First-principles data

Y2PbI2 (R-3m, No. 166)
functional: r²SCAN+rVV10
E_vac − E_CBM (monolayer): 3.91 eV
layer thickness d (between outermost atomic centres): 7.23 Å
layer strain upon isolation from the bulk: 0.0 %
interlayer d-spacing of the bulk: 10.61 Å
shortest interlayer contact: 4.23 Å

Au0.111Bi1.889Se3 (R-3m, No. 166), randomly substituted solid solution
functional: r²SCAN+rVV10
remark: The cell didn't keep the structure that is given, since its atoms moved up to 1.3 Å from their sites, so its values are those of a distorted form; Its Au was calculated without spin, though such an ion may have a moment. In our three tests the state with spin was the lower, so these values may be a wrong state's
⟨Bi–Se⟩ bond length: 2.96 Å
⟨Au–Se⟩ bond length: 3.25 Å

GaAs, pair made of O substituting for As and O substituting for As
functional: HSE06
remark: shallow levels aren't counted
highest stable charge state: 2 e

BaGeTeO6 (P-6c2, No. 188), F substituting for O, growth conditions most conducive to defect formation
functional: r²SCAN with HSE06 band edges
formation energy at the VBM for charge state +1: -1.88 eV
formation energy at the VBM for charge state 0: 1.81 eV
formation energy at the VBM for charge state -1: 5.54 eV

double perovskite RuHoSr2O6, (010) surface, top layer O, then O and Sr
functional: r2SCAN
remark: 4f levels left out
occupied surface-state energy relative to the VBM: 0.23 eV
mean tensile surface stress (τ11 + τ22)/2: 0.4 N/m

CoZn4O5 (P3m1, No. 156), (11-20) surface, top layer CoZn4O5, then CoZn4O5, pattern: 2 of 2 that end so
functional: r²SCAN+U
mean tensile surface stress (τ11 + τ22)/2: -0.6 N/m

Ti4O3N (Pm-3m, No. 221), (100) surface, top layer Ti2ON, then Ti2O2
functional: r2SCAN
work function: 2.52 eV

ordered CuIn0.5Ga0.5Se2 (I-4, No. 82), (110) surface, top layer CuInSe2, then Se, from the bulk band edges
functional: r2SCAN
conduction band minimum below the vacuum level: 4.74 eV

Sr3ScSb3 (P21/c), (100) surface, ending in SrSb over Sr
functional: r²SCAN+rVV10
occupied surface-state energy relative to the VBM: 0.10 eV
mean tensile surface stress (τ11 + τ22)/2: 0.4 N/m

LaH6P3O6 (P-1, No. 2), (001) surface, top layer O, then H2P and H, from the bulk band edges
functional: HSE06
ionisation energy: 8.03 eV

K2CdSbS4H (P-1, No. 2), (011) surface, top layer SH, then K, from the bulk band edges
functional: HSE06
ionisation energy: 5.46 eV

B19 PtTi, (101) surface, top layer Ti, then Pt
functional: r2SCAN
sphere-integrated magnetic moment of the topmost titanium atoms: 1.09 μB